Computed values

HfSiO4 in I41/amd, vacancy of O, net spin 0 μB at charge +2 and 1 μB at charge +1 by DD-r2SCAN (remark: one charge is never the lowest (negative U); such values missed their lab check) => vertical photoluminescence energy for electron capture at charge +2 2.04 eV, vertical electron photoionization energy of the defect in charge state +1 7.03 eV, vertical transition energy for radiative hole capture, initial charge state +1 1.55 eV, vertical valence-band-to-defect transition energy, initial charge +2 6.55 eV
F loss from GaF(NH2)⁺ to give Ga(NH2)⁺ in the gas phase by ωB97M-V//ωB97X-D3(BJ) (remark: not checked against measurements) => dissociation energy at 0 K 4.08 eV
wurtzite GaN with Zn on 4.17% of the cation sites and Hf on 4.17% of the cation sites, stress-free, one quasi-random Ga44Zn2Hf2N48 cell by HSE06 (remark: not checked against measurements) => electromechanical coupling coefficient k_t² 2.1 %
HZO (HfZrO4) in Cmmm, Ta-for-Zr substitution (TaZr) by r2SCAN with HSE06 band edges (remark: a further charge may be stable; this method missed its lab check) => highest stable charge state 1 e, lowest charge state that is stable 0.00 e
F on O's site in amorphous In-Ga-Zn oxide (In:Ga:Zn = 1:1:4), at an O site originally bonded to Zn at 1.99 Å, Zn at 2.03 Å, Zn at 2.04 Å, Zn at 2.09 Å, Fermi level at the conduction band minimum, against ½F2 and ½O2 by DD-PBE0 (remark: a learned potential made the glass; not checked against measurements; one site in one model) => defect formation energy E^f[X^q] for q = +1 -0.48 eV, defect formation energy E^f[X^q] for q = -1 0.23 eV
La/F co-substituted polar orthorhombic ZrO2, La at 12.5% of the cation sublattice and F at 6.25% of the anion sublattice, stress-free, one quasi-random Zr28La4O60F4 cell by LDA (remark: not checked against measurements) => lattice parameter a 5.277 angstrom, cell parameter b 5.091 angstrom, lattice constant c 5.139 angstrom
indium gallium oxide (amorphous, 1 In per 1 Ga), O atom (bonded to 3 Ga; 3.11 Å from the defect) at an O vacancy holding two H (charge +2; as one H on metal and a hydroxyl; the missing O was bonded to 1 In and 2 Ga; nearest metals In at 2.0 Å, Ga at 2.2 Å, Ga at 2.2 Å, Ga at 3.2 Å and In at 3.3 Å) by r2SCAN (remark: such values missed their lab check; a learned potential made the glass; the structure isn't a minimum in HSE06) => ¹⁷O QCC (C_Q) 4.19 MHz, asymmetry ηQ of the quadrupole coupling tensor 0.56
hydroxylated monoclinic HfO2(-111), with 2.3 terminal OH and 2.3 bridging OH per nm², band of the O-H stretch of OH bonded to Hf (one mode per cell) at the reacting site before the step OH* + aniline → NHPh* + H2O, 1.3 nm² cell by r2SCAN+rVV10 (remark: not checked against measurements) => per-cell infrared absorption intensity for light polarized normal to the surface 13 km/mol
a-SiO2 slab with 4.1 surface OH per nm², isopropoxodimethylaluminium adsorbed on a full inhibitor layer of bis(dimethylamino)dimethylsilane (bound by SiMe2(NMe2)2 + H* → SiC4H12N* + C2H7N; 2.1 per nm²), less one molecule per cell,, 1.45 nm² cell by ωB97M-V//r2SCAN+rVV10 (remark: not checked against measurements; one patch of a glass that a learned potential made; the reference layer relaxed to a lower form; the slab has a lower form) => energy change on adsorption of the intact molecule (negative if bound) -1.59 eV
an O vacancy in a stack of amorphous HfO2 between TaN(001) electrodes with 4.8 more O per nm², 2.0 Å from the electrode's outer plane at interface 1, at a site bonded to 2 Hf + 1 Ta, 8.0×10¹³ per cm² by HSE06 (remark: one site in one model; includes another atom's leaving its site; only metastable here; not checked against measurements) => defect formation energy for electrons exchanged with the electrode Fermi level, with respect to O2 molecules 4.65 eV, oxygen scavenging energy of this site, with the O filling an existing N vacancy of the electrode (negative = favorable) 3.11 eV, ΔE for O transfer from this site to the nearest interface (negative = exothermic) 1.45 eV
aqueous conversion of [VO(OH)(H2O)4]⁺ (distorted octahedral, doublet) to [VO(OH)(H2O)3]⁺ (trigonal bipyramidal, doublet), balanced by liquid water by r2SCAN-D4/SMD//B3LYP-D4 with no outer waters (remark: not checked against measurements) => ΔG°(25 °C) 0.8 kJ mol⁻¹
the reaction Ni(CH2CHCH2)(Cp)* → Ni(CH2CHCH2)* + (Cp)* on Ni/Si-terminated NiSi(010) (axes b < a < c) by harmonic transition-state theory on r2SCAN+rVV10//rev-vdW-DF2 (remark: the same calculation in rev-vdW-DF2 missed its lab check on barriers; the path may rise further; only an estimate, as no saddle converged) => log₁₀ of the forward rate constant kf (s⁻¹) at 200 °C 11.1, log₁₀ of the forward rate constant kf (s⁻¹) at 300 °C 11.4, log₁₀ of the forward rate constant kf (s⁻¹) at 400 °C 11.5, log10 of the site-normalized backward rate constant in s⁻¹ at unit coverages, 300 °C -9.4, log10 of the reactive sticking probability at 300 °C 0.0